PET-MAD-S 1.6 (machine-learned potential) run on SnGe3Te4 in Pmmm finished: volume per atom = 28.1 Å³/atom
MEAM (force field) run on Co3Al2 in P4/mmm, (001) biaxial strain, ε_∥ = +1.5%, ε_⊥ = 0 finished: E(ε) − E(0) = 5.893 meV/atom, mean in-plane normal stress in the tension-positive convention = 5.233 GPa
PBEsol run on Pt5Zn3 in Cmmm, +1% [001] uniaxial strain finished: electronic DOS in a window of about ±0.2 eV centered on the Fermi energy = 0.534 states/eV per atom, E(ε) − E(0) = 0.523 meV/atom, σ (uniaxial, tension positive) = 1.404 GPa
PBEsol run on rock-salt NaCl in Fm-3m finished: static dielectric constant κ = 5.9; vs measured: static permittivity = 5.9 (rocksalt, at 1 kHz)
PBEsol run on NbMoRuCo in F-43m, +1.2% [111] uniaxial strain (remark: doubtful) finished: electronic DOS in a window of about ±0.2 eV centered on the Fermi energy = 1.543 states/eV per atom, local orbital moment on the most magnetic species = 0.039 μB, σ (uniaxial, tension positive) = 1.123 GPa
r2SCAN run on Pb2Lu2O5 in P4/mmm, on the lattice of Ba2Lu2O5 finished: elastic constant C44 = 22.96 GPa
RPA@r2SCAN run on indium(III) antimonide in P63/mmc, under 1 GPa finished: H − H_B1 = 33.05 meV/atom
PBEsol run on Au8Ag in I4/mmm finished: mass per unit volume = 18.22 g/cm³, average nearest-neighbor distance ⟨d_NN⟩ = 2.811 Å, lattice constant a = 10.16 Å, c = 2.974 Å, average nearest-neighbor distance at the 10-coordinate Au site = 2.850 Å
PBEsol run on U2OsC2 in I4/mmm, +3.6% equibiaxial strain in (001) finished: calculated electronic band gap = 0.00 eV
PBE+U run on CoTi2VO6 in R3 finished: ΔE_f = -2.81 eV per atom
LDA run on Fe in Fm-3m, +1% uniaxial strain along [111] (remark: doubtful) finished: maximum local spin moment = 0.277 μB; vs measured: unstrained Fe (fcc, Fm-3m): ordered moment = 0.7 μB (for Fe, metastable fcc phase)
SevenNet-l3i5 (machine-learned potential) run on V2MoC2 in Cmc21 finished: ΔE_f = -0.39 eV per atom
r2SCAN run on Ge4SeTe3 in Pm finished: volume per atom = 27.1 Å³/atom
r2SCAN-L run on V15Ta in Cmmm finished: electronic DOS in a window of about ±0.4 eV centered on the Fermi energy = 1.647 states/eV per atom
MS0 run on Zr3S4Te2 in P3m1 (remark: doubtful: it includes the strain energy of another functional's geometry) finished: ΔE_f = -1.43 eV per atom
PBEsol run on BaPdGa6 in P4/mmm, +1% equibiaxial strain in (001) finished: E(ε) − E(0) = 1.231 meV/atom, mean in-plane normal stress in the tension-positive convention = 1.103 GPa
PBEsol run on HfTiAsB in P63mc, on the lattice of HfTiAsP finished: electronic DOS in a window of about ±0.2 eV centered on the Fermi energy = 0.407 states/eV per atom, Voigt–Reuss–Hill shear modulus = 68.83 GPa, Hill-averaged Young's modulus = 166.0 GPa, elastic constant C11 = 154.4 GPa, elastic constant C12 = 41.66 GPa, elastic constant C13 = 67.81 GPa
r2SCAN run on Sr3Ga3Ge2TaO14 in P321, +3% equibiaxial strain in (0001) finished: E(ε) − E(0) = 11.77 meV/atom, mean in-plane normal stress in the tension-positive convention = 4.442 GPa
PBEsol run on Ti2Ag3 in P4/nmm finished: calculated electronic band gap = 0.00 eV
r2SCAN run on Al2Mo5 in R-3m finished: electronic DOS in a window of about ±0.2 eV centered on the Fermi energy = 0.832 states/eV per atom
LAK run on TiTaMn4 in F-43m (remark: doubtful) finished: electronic DOS in a window of about ±0.2 eV centered on the Fermi energy = 0.465 states/eV per atom, electron spin polarization in an energy window around E_F = 56.73 %, maximum local spin moment = 2.009 μB
r2SCAN run on GeSi11 in P31m finished: electron band mass = 0.27 m_e
r2SCAN run on Ta5CrMn6 in Immm finished: volume per atom = 13.6 Å³/atom
PBEsol run on PtPdIr6Si4 in Pm finished: ΔE_f = -0.54 eV per atom
r2SCAN run on Ta3W13 in Amm2, under 10 GPa finished: longest Ta–neighbour distance in the first coordination sphere = 2.769 Å, relative change in volume ΔV/V_0 = -3.135 %
WC run on L10 NiPt in P4/mmm, +2.4% equibiaxial strain in (100) finished: net magnetization = 0.48 μ_B/atom; vs measured: unstrained NiPt (disordered, Fm-3m): saturation moment per atom = 0.25 μB (disordered, vibrating sample magnetometer)
r2SCAN run on FeCo3 in P4/mmm, on the lattice of FeRu3 (remark: doubtful) finished: local orbital moment on the most magnetic species = 0.060 μB
PET-MAD-S 1.6 (machine-learned potential) run on Na2AgAsS4 in I-4 finished: Voigt–Reuss–Hill shear modulus = 10.73 GPa, Hill-averaged Young's modulus = 28.96 GPa, elastic constant C11 = 55.37 GPa, elastic constant C12 = 29.36 GPa, elastic constant C13 = 23.97 GPa, elastic constant C33 = 34.86 GPa
r2SCAN run on InGa3N4 in R3m, [0001]–[1-100] shear strain: +1.5% finished: electron band mass = 0.12 m_e
PBEsol run on MgMnSn in P4/nmm, FM state finished: ΔE_f = -0.03 eV per atom
HSE06 run on Mg2GaSbN4 in Pmn21 finished: lattice constant a = 6.545 Å, unit-cell edge length b = 5.866 Å, c = 5.330 Å, mass per unit volume = 4.806 g/cm³, average nearest-neighbor distance ⟨d_NN⟩ = 1.986 Å
r2SCAN run on MgCd2SnO4 in Imm2, at 15 GPa finished: volume per atom = 12.5 Å³/atom